Compound; Space group; Case; observed; Functional; Remark; Result
ilmenite-type NbLiO₃; R3̄, No. 148; neutral niobium vacancy (V_{Nb}), 40-atom simulation cell, with respect to the elemental phases; -; PET-OMat-S (machine-learned potential); -; defect formation energy 15.18 eV
InB2N3; R-3c; sheet, 3 layers; -; r2SCAN; -; ionization energy 5.62 eV
silver subfluoride (Ag2F); P-3m1; neutral Ag interstitial, 27-atom cell; -; PBEsol+D3(BJ); -; density of states within about 0.4 eV of the Fermi level 0.147 states/eV per atom
WAg₄O₄; I4/mmm, No. 139; -; -; revTPSS; doubtful: it includes the strain energy of another functional's geometry; energy of formation -0.56 eV/atom
MnMg₃Te₄; P4̄m2, No. 115; neutral hydrogen at an interstitial site (Hᵢ), 32-atom supercell; -; LDA; -; "calculated widest gap near the Fermi level 0.964 eV; calculated gap between filled and empty levels 0.964 eV"
(100)-oriented LaSiGeTaO₈ surface; I4̄m2, No. 119; 10.4 Å thin film; -; PBE; -; ionization energy 6.81 eV
SnZnCdO₄; Pmc2₁, No. 26; nitrogen dopant on an oxygen site (N_{O}) (site 1 of 4), 6.25% N substitution; -; PBE; doubtful: the k-mesh, or the interpolation on it, may be too coarse; net spin moment of the cell 1.031 μB
(110)-oriented CoFeBeSi surface; F4̄3m, No. 216; 9.4 Å thin film; -; PBE; doubtful: it includes the strain energy of another functional's geometry; surface energy 2.79 J/m2
MoTaSeS₃; -; two-dimensional (2D) nanosheet; -; r2SCAN; -; "mean distance to the nearest neighbour 2.451 Å; height between the outermost atoms 3.242 Å; lattice constant a 3.310 Å; lattice constant b 5.734 Å; mean distance from Se to its 3 nearest neighbours 2.573 Å; mean distance from S to its 3 nearest neighbours 2.437 Å"
NbBiC₂; R3m, No. 160; two-dimensional (2D) nanosheet, layer number N = 1; -; PBE+D3(BJ); -; mean electron mass 0.29 m_e
(100)-oriented Al₂GaAs₃ surface; I4̄m2, No. 119; 8.0 Å thin film; -; HSE06@PBE; -; electron affinity 3.89 eV
Ge₃Si₃N₈; P6̄, No. 174; neutral nitrogen vacancy (V_{N}) (next to 3 Ge), 28-atom simulation cell, with respect to the elemental phases; -; LDA; -; defect formation energy 3.54 eV
NbTaLi₂O₆; R3̄, No. 148; -; -; PBEsol; -; hole mass (harmonic mean over directions) 1.808 m_e
NiFe; P-6m2; (11-20) surface, 8.6 Å film; -; PBE; -; net moment 1.71 μB/atom
(112̄0)-oriented AlGaIn₂O₆ surface; R3̄, No. 148; 5.3 Å thin film; -; HSE06@PBE; -; calculated smallest direct gap 3.118 eV
(110)-oriented zinc-blende SiGe surface; F4̄3m, No. 216; H-capped slab of thickness 11.8 Å; -; HSE06@PBE; -; calculated smallest direct gap 1.571 eV
Sn₂S₃Se; P3m1, No. 156; neutral selenium on the tin site (Se_{Sn}) (next to 3 S and 3 Se), 24-atom supercell; -; PBEsol+D3(BJ); -; "calculated widest gap near the Fermi level 0.667 eV; calculated gap between filled and empty levels 0.667 eV"
wurtzite GaAs; P63mc; (10-10) surface, 10.5 Å film; GaAs (F-43m): electron affinity = 4.07 eV (300 K); LDA; -; electron affinity 4.17 eV
In4AlP5; I-4; (100) surface, 18.5 Å film; -; HSE06@PBE; -; electron affinity 3.11 eV
AlAs; -; (11-20) film, about 9 Å thick, with N for the outermost As; -; PBEsol; -; calculated band gap 0.00 eV
hexagonal Laves phase Os₂Sc; -; titanium dopant on a scandium site (Ti_{Sc}), substituted fraction x = 1/12; -; r2SCAN; -; density of states within about 0.4 eV of the Fermi level 0.860 states/eV per atom
(110)-oriented GaLiSe₂ surface; I4̄2d, No. 122; 10.4 Å thin film; -; r2SCAN; -; "mean distance to the nearest neighbour 2.399 Å; distance between the film's outermost nuclei 9.018 Å; shortest distance between two atoms 2.254 Å"
Sn₂S₃Te; P3m1, No. 156; neutral sulfur vacancy (V_{S}) (site 1 of 3), 24-atom supercell; -; PBE+D3; -; density of states within about 0.4 eV of the Fermi level 0.284 states/eV per atom
VMoW₂S₈; P3m1, No. 156; antimony dopant on a sulfur site (Sb_{S}) (site 6 of 8), 12.5% Sb substitution; -; LDA; -; "density of states within about 0.4 eV of the Fermi level 0.326 states/eV per atom; spin polarisation near the Fermi level -1.56 %; net spin moment of the cell 0.129 μB; largest spin moment on one atom 0.104 μB"